DFT results

PBEsol gives the (100) surface of MnFeCoNi (I-4m2, no. 119) (3.5 Å film) a net magnetic moment μ of 2.30 μB per atom. optPBE-vdW gives TiMnFePt (F-43m, no. 216) a net magnetic moment μ of 1.24 μB per atom. r2SCAN+rVV10 predicts that TlMnSbI6 (P312, no. 149) has a net magnetic moment μ of 0.56 μB per atom. optB86b-vdW gives the (111) surface of L12 CoPt3 (4.4 Å film) a net magnetic moment μ of 0.73 μB per atom. PBEsol predicts that a (110) film of GdCu2In (about 9 Å thick, with Hf for the outermost Gd) has a net magnetic moment μ of 0.89 μB per atom. PBEsol gives Tb2Fe2CSi2 (C2/m, no. 12) a net magnetic moment μ of 1.71 μB per atom. optPBE-vdW predicts that CrMnSe4 (P2/m, no. 10) has a net magnetic moment μ of 0.86 μB per atom. PBEsol predicts that a (100) film of SrFeCoSi2 (about 12 Å thick, with Eu for the outermost Sr) has a net magnetic moment μ of 0.57 μB per atom.